BaSrNb2O6 (P4/mmm), neutral O vacancy (site 3 of 3), 30-atom cell; PBE; mean radial displacement of the defect's first coordination shell (positive outward) 0.010 Å; largest atomic shift in the host crystal 0.052 Å
Ta2V2CN3 (Fmm2); MACE-MPA-0 (machine-learned potential); G<sub>H</sub> 116.8 GPa; Young's modulus (Voigt–Reuss–Hill average) 309.4 GPa; highest Gamma-point phonon wavenumber of the calculated cell 528.5 1/cm; mixing energy relative to TaVN<sub>2</sub> and TaVC<sub>2</sub> in the Pmm2 structure 30.65 meV atom⁻¹; ν<sub>H</sub> 0.324; longitudinal sound speed in the polycrystalline material 6.480 km s⁻¹
Al<sub>3</sub>Ni<sub>2</sub>Co (No. 164), (10-10) face, 14.0 Å film; PBEsol; mean NN distance 2.417 Å; extent of the slab's atomic coordinates along the surface normal 12.73 Å; minimum distance between any two atoms 2.311 Å
actinium dihydride (No. 225), (111) face, 13.5 Å film; r2SCAN+rVV10; density of electronic states g(E) within roughly 0.2 eV on either side of the Fermi level 0.306 states/eV per atom
HgCdCl<sub>4</sub> (No. 12); PET-OMat-S+D3(BJ) (machine-learned potential); volume 26 Å³/atom
PbSn<sub>2</sub>Mg<sub>3</sub>S<sub>3</sub>Se<sub>3</sub> (No. 8); r2SCAN; computed electronic band gap 0.8 eV
ZnCdTe<sub>2</sub> (No. 160), manganese incorporated on the zinc sublattice (Mn<sub>Zn</sub>), 25% Mn; r2SCAN; cell spin magnetic moment 5 μB; largest on-site spin moment 4.291 μB
CaC2-II (C2/c), (010) surface, 4.1 Å film; PBE; E<sub>vac</sub> − E<sub>VBM</sub> 5.8 eV